SeTeW (R3m) by PBE+D3(BJ) (remark: without LO-TO splitting) => highest phonon wavenumber at q = 0 (without LO–TO splitting) 278 1/cm